First-principles data

crystal & system & method & remark & result \\
\hline
AlN(0001), with three F for every four top Al atoms & surface Al atom (bonded to F and 3 N; 1.7 Å below the adsorbate-free surface's top heavy atom) beside intact adsorbed AlMe2Cl, coverage 1.00 per nm² & r²SCAN ΔSCF on r²SCAN+rVV10 geometries & its lab check passed, but had no case like this; the slab has an unscreened polarization field; the slab's own field lowers the top's lines by roughly 0.55 eV against the substrate's; at best metastable, as a reacted form is lower; a bond of the surface opens & Al 2p3/2 binding energy shift relative to the substrate peak -0.23 eV; initial-state term of ΔE$_B$(Al 2p3/2) relative to the substrate line -0.64 eV \\
bare Cu(111) & Al atom (bonded to 3 H and N, and to 3 Cu of the surface) of intact adsorbed AlH3(NMe3), coverage 1.14 per nm² & RPBE ΔSCF on r²SCAN+rVV10 geometries & not checked against measurements; at best metastable, as a reacted form is lower & core-level Al 2p3/2 binding-energy shift (relative to Al bonded to 3 H and N in gaseous AlH3(NMe3), after adding the adsorbate-free surface's work function) -0.51 eV \\
bare α-Al$_2$O$_3$ (0001) substrate & Al atom (bonded to C and 2 Cl, and to 3 O of the surface) of intact adsorbed AlMeCl2, coverage 0.73 per nm² & HSE06 ΔSCF on r²SCAN+rVV10 geometries & not checked against measurements & core-level Al 2p3/2 binding-energy shift (relative to Al bonded to C and 2 Cl in gaseous AlMeCl2) -1.26 eV \\
bare (010)-oriented β-Ga$_2$O$_3$ surface & Al atom (in C4H10Al; bonded to 2 C, and to 2 O of the surface) of reacted AlEt3 (split into C4H10Al (on Ga and O) and C2H5 (on Ga)), coverage 0.73 per nm² & PBEsol ΔSCF on r²SCAN+rVV10 geometries & not checked against measurements; the surface is metastable, as it has a lower form; other products may be lower & ΔBE(Al 2p3/2) relative to Al bound to 3 C in TEAl vapor 0.87 eV \\
NiAl(110) (clean surface) & surface Al atom (bonded to 6 Ni and 4 Al, and to Cl and W of the adsorbate; 0.1 Å above the adsorbate-free surface's top heavy atom) beside intact adsorbed WCl6, coverage 1.08 per nm² & RPBE ΔSCF on r²SCAN+rVV10 geometries & its lab check passed, but had no case like this; partly dissociated, with a bond stretched by over 18%; may be in another magnetic state; at best metastable, as a reacted form is lower & Al 2p3/2 binding energy shift relative to the substrate peak 0.37 eV \\
clean (100) surface of germanium with p(2×2) ordering of buckled dimers & Al atom (in C2H6Al; bonded to 2 C, and to 2 Ge of the surface) of the adsorbed product of the step AlMe3 → AlMe2* + Me*, coverage 0.78 per nm² & r²SCAN ΔSCF on r²SCAN+rVV10 geometries & not checked against measurements; the product may have lower forms & Al 2p3/2 XPS binding energy relative to that of Al with 3 C neighbours in trimethylaluminium vapour -2.08 eV; ΔE$_{IS}$(Al 2p3/2) relative to Al bonded to 3 C in gaseous AlMe3 0.71 eV; ΔBE_FS of Al 2p3/2 relative to Al bonded to 3 C in gaseous TMA -2.79 eV \\
bare (0001)-oriented β-Si$_3$N$_4$ surface & Al atom (bonded to 3 C, and to N of the surface) of intact adsorbed AlEt3, coverage 0.67 per nm² & PBEsol ΔSCF on r²SCAN+rVV10 geometries & not checked against measurements; the surface is metastable, as it has a lower form; at best metastable, as a reacted form is lower & ΔBE(Al 2p3/2) relative to Al bound to 3 C in TEAl vapor 0.39 eV \\
pristine Mo(110) & Al atom (bonded to C, and to 3 Mo of the surface) of intact adsorbed AlHMe2, coverage 0.89 per nm² & r²SCAN ΔSCF on r²SCAN+rVV10 geometries & not checked against measurements; partly dissociated, with a bond stretched by over 18%; at best metastable, as a reacted form is lower & core-level Al 2p3/2 binding-energy shift (relative to Al bonded to H and 2 C in gaseous AlHMe2, after adding the adsorbate-free surface's work function) -2.59 eV; initial-state part of the Al 2p3/2 shift (relative to Al bonded to H and 2 C in gaseous AlHMe2, after adding the adsorbate-free surface's work function) 0.83 eV; final-state (screening) part of the Al 2p3/2 shift (relative to Al bonded to H and 2 C in gaseous AlHMe2, after adding the adsorbate-free surface's work function) -3.42 eV \\
hydroxyl-covered hexagonal La$_2$O$_3$(0001) bearing 10.0 OH groups per square nanometer & Al atom (in AlCl; bonded to Cl, and to 3 O of the surface) of the adsorbed product of the step O-H* + O-AlMeCl* → (O)2AlCl* + CH4 (earlier: AlMe2Cl monomer binds at O-H and loses Me as CH4), coverage 0.83 per nm² & r²SCAN ΔSCF on r²SCAN+rVV10 geometries & not checked against measurements; one of several forms of this termination; the surface is metastable, as it has a lower form; the product may have lower forms; a little less sure, as it converged slowly & Al 2p3/2 binding energy shift relative to Al bonded to 2 C and Cl in gas-phase AlMe2Cl -3.75 eV; screening (final-state) component of the Al 2p3/2 XPS shift relative to Al bonded to 2 C and Cl in free Me2AlCl molecules -1.25 eV \\
RuAl(110) (clean surface) & surface Al atom (bonded to 6 Ru and 3 Al, and to C and 2 Co of the adsorbate; level with the adsorbate-free surface's top heavy atom) beside intact adsorbed dicobalt hexacarbonyl tert-butylacetylene, coverage 1.00 per nm² & RPBE ΔSCF on r²SCAN+rVV10 geometries & its lab check passed, but had no case like this; partly dissociated, with a bond stretched by over 18%; at best metastable, as a reacted form is lower & Al 2p3/2 binding energy shift relative to the substrate peak 0.48 eV \\
TiN(111), with a full layer of NH in the places of the next N & Al atom (bonded to 3 C, and to N of the surface) of intact adsorbed AlMe3, coverage 1.08 per nm² & r²SCAN ΔSCF on r²SCAN+rVV10 geometries & not checked against measurements; an idealized termination; the hole is probably overscreened in this small cell & core-level Al 2p3/2 binding-energy shift (relative to Al bonded to 3 C in gaseous AlMe3, after adding the adsorbate-free surface's work function) -4.23 eV; final-state (screening) part of the Al 2p3/2 shift (relative to Al bonded to 3 C in gaseous AlMe3, after adding the adsorbate-free surface's work function) -2.06 eV \\
bare Rh(111) & Al atom (bonded to N, and to 3 Rh of the surface) of intact adsorbed AlH3(NMe3), coverage 1.01 per nm² & r²SCAN ΔSCF on r²SCAN+rVV10 geometries & not checked against measurements; partly dissociated, with a bond stretched by over 18% & core-level Al 2p3/2 binding-energy shift (relative to Al bonded to 3 H and N in gaseous AlH3(NMe3), after adding the adsorbate-free surface's work function) -0.01 eV; initial-state part of the Al 2p3/2 shift (relative to Al bonded to 3 H and N in gaseous AlH3(NMe3), after adding the adsorbate-free surface's work function) 2.98 eV; final-state (screening) part of the Al 2p3/2 shift (relative to Al bonded to 3 H and N in gaseous AlH3(NMe3), after adding the adsorbate-free surface's work function) -2.99 eV \\